DFT results

crystal & functional & remark & edge-diffusion activation barrier at the lower step edge (hop mechanism) [eV] & step-descent barrier by hopping, from the upper step edge [eV] & Eex for descent of the step (from the upper edge) [eV] \\
\hline
a single W adatom at a close-packed step of Pt(100) & RPBE & the same calculation in r2SCAN+rVV10 missed its lab check on barriers; the adatom is metastable, as it's lower once it enters or rearranges the surface & 1.099 & 2.090 & 0.091 \\